Q: What does B3LYP-D4/C-PCM give for the third transition state in the aqueous cleavage of the Ge-Ge bond of Ge(GeH3)(OH)2-GeH3 (a cluster model of germanium) by HF2⁻ (4 further explicit waters, etchant at 1 mol/L, associative path; at this point: H transfer)?
A: The germanium–germanium separation along the bond to the leaving group is 4.245 Å and the magnitude of the imaginary frequency ν‡ is 961 cm-1.